Computed values

Compound; Symmetry; Case; Method; Remark; Result
dissociation of adsorbed Si3H8 into adsorbed SiH3SiH2SiH2 and H on CO-precovered Co/Si-terminated CoSi(100) (3.4 CO/nm²); -; 1.17 nm² cell; harmonic transition-state theory on optB88-vdW//rev-vdW-DF2; "the same calculation in rev-vdW-DF2 missed its lab check on clean surfaces' barriers; an adsorbate has partly split"; log10 of the backward rate constant in s⁻¹ (300 °C, per site at unit coverages) 8.0
clean rutile GeO2(110); -; ordered monolayer of the carboxylic acid C13H26O2 (R-COOH → RCOO* + H*, R = dodecyl, H* on a surface anion), 2.8 molecules per nm², 1 per cell; r2SCAN+rVV10 on rev-vdW-DF2 geometries; "this kind of calculation missed its lab check; sensitive to the slab's thickness; such changes were mostly too negative"; change in work function on coating (the step in the vacuum level, with no band bending) -2.68 eV
amorphous mixed oxide of indium, gallium and zinc in the atomic proportions 10:1:1; -; "O atom (bonded to 2 In and 1 Ga; 3.09 Å from the defect) at an O vacancy holding one H (charge -1; as H on metal; the missing O was bonded to 3 In and 1 Ga; nearest metals In at 1.8 Å, Ga at 1.9 Å, In at 2.4 Å, In at 2.8 Å and In at 3.4 Å)"; HSE06 on r2SCAN geometries; "such values missed their lab check; a learned potential made the glass; it may ionize in a larger cell; metals trap two of the electrons, and in HSE06 such forms are almost never as stable as charge +1"; quadrupole coupling C_Q of ¹⁷O 3.79 MHz
substitutional Ag at the Mo site 1.7 Å below the Si-terminated (10-11) surface of hexagonal MoSi2; -; Ag relaxes off the site; RPBE on rescaled rev-vdW-DF2 geometries; the same calculation in rev-vdW-DF2 missed its lab check on pure metals; "substitution energy (Ag taken from solid Ag, Mo returned to solid Mo) 2.07 eV; segregation energy (from the like site 4.6 Å deep, negative if this site is favored) -1.38 eV"
CH2CHCH2-precovered Mo(321) (2.7 CH2CHCH2 per nm²) with adsorbed NH2; -; 1.11 nm² cell; optB88-vdW//rev-vdW-DF2; the same calculation in rev-vdW-DF2 missed its lab check on clean surfaces; "formation energy (against NH3(g) and H2(g)) -1.36 eV; change in adsorption energy from the clean surface (positive if weaker) 0.38 eV"
w-aluminum nitride; -; Hf_Al-B_Al complex, charge -1, atom: B with 3 N at 1.66 to 1.67 Å, 1 Al at 2.32 Å and 1 Hf at 2.35 Å, part of the defect; HSE06 ΔSCF on r2SCAN geometries; "such values missed their lab check, which had only other elements; the ground state's spin is unsure"; core-level B 1s binding-energy shift (relative to B on Al's site at charge 0) -2.82 eV
IrSi (iridium monosilicide); Pnma; Cr_Ir, rich limits set by the pure elements or spontaneous vacancies, ignoring other compounds; r²SCAN; not checked against measurements; "solution energy (Ir-rich, Cr from bulk Cr) 0.97 eV; solution energy (Si-rich, Cr from bulk Cr) -0.49 eV"
antipolar orthorhombic (Pbca) Hf0.5Zr0.5O2; -; clamped to the polar phase's (101) plane at -3% biaxial strain, in its own lowest orientation, one quasi-random Hf16Zr16O64 cell; PBEsol; not checked against measurements; "shortest edge of the pseudocubic cell 4.883 Å; middle edge of the pseudocubic cell 5.042 Å; longest edge of the pseudocubic cell 5.228 Å"